Within binary-encounter-Bethe (BEB) theory on G0W0 levels//ωB97X-D3(BJ), gaseous Ru(iPrCp) (name: (isopropylcyclopentadienyl)ruthenium) (remark: not checked against measurements) is found to have a total ionisation cross section σ$_{ion}$ for 8 eV electrons of 1.16 Å², a total ionisation cross section σ$_{ion}$ for 10 eV electrons of 2.89 Å², a total ionisation cross section σ$_{ion}$ for 12 eV electrons of 4.79 Å², a total ionisation cross section σ$_{ion}$ for 15 eV electrons of 8.51 Å², a total ionisation cross section σ$_{ion}$ for 20 eV electrons of 14.9 Å² and a total ionisation cross section σ$_{ion}$ for 30 eV electrons of 23.4 Å². gaseous SiH2(OMe2) (name: (dimethyl ether)dihydridosilicon) was studied in binary-encounter-Bethe (BEB) theory on G0W0 levels//ωB97X-D3(BJ) (remark: not checked against measurements), where its total ionisation cross section σ$_{ion}$ for 8 eV electrons equals 0.103 Å², its total ionisation cross section σ$_{ion}$ for 10 eV electrons equals 0.906 Å², its total ionisation cross section σ$_{ion}$ for 12 eV electrons equals 1.78 Å², its total ionisation cross section σ$_{ion}$ for 15 eV electrons equals 3.22 Å², its total ionisation cross section σ$_{ion}$ for 20 eV electrons equals 5.92 Å² and its total ionisation cross section σ$_{ion}$ for 30 eV electrons equals 9.72 Å². Within binary-encounter-Bethe (BEB) theory on G0W0 levels//ωB97X-D3(BJ), gaseous BaF (name: barium monofluoride) (remark: not checked against measurements; too low, as an outer core shell is left out) is found to have a total ionisation cross section σ$_{ion}$ for 8 eV electrons of 3.12 Å², a total ionisation cross section σ$_{ion}$ for 10 eV electrons of 4.26 Å², a total ionisation cross section σ$_{ion}$ for 12 eV electrons of 4.92 Å², a total ionisation cross section σ$_{ion}$ for 15 eV electrons of 5.79 Å², a total ionisation cross section σ$_{ion}$ for 20 eV electrons of 6.62 Å² and a total ionisation cross section σ$_{ion}$ for 30 eV electrons of 7.11 Å². gaseous Mo(C4H6)(CO)2 (name: (butadiene)dicarbonylmolybdenum) was studied in binary-encounter-Bethe (BEB) theory on Hartree-Fock orbitals with an ωB97M-V threshold (remark: not checked against measurements), where its total ionisation cross section σ$_{ion}$ for 8 eV electrons equals 0.164 Å².